Simulation summary

formula  system  functional  remark  distance from the projectile to its nearest atom (at 77.2 fs) [Å]  distance from the projectile to its nearest atom (at 104.1 fs) [Å]  distance from the projectile to its nearest atom (at 144.9 fs) [Å]  distance from the projectile to its nearest atom (at 186.9 fs) [Å]  distance from the projectile to its nearest atom (at 228 fs) [Å]  distance from the projectile to its nearest atom (at 270 fs) [Å]
fluorinated monoclinic HfO2(-111) at a coverage of 18.3 F nm⁻²  one impact of a neutral 25 eV Xe atom, 0° incidence (along the normal), aimed 0.1 Å from the top Hf atom, passing an F 1.8 Å above the top at 0.54 Å and an Hf at the top at 0.10 Å, slab temperature 0 K, depths from the uppermost host atom, positive into the slab  r2SCAN molecular dynamics  one trajectory, not a mean  2.18  2.56  2.39  3.18  3.29  3.50